Computed values

Crystal; Space group; Theory; ΔHf [eV/atom]
tetragonal intermetallic K2Au; I4/mcm; GGA-PBE; -0.2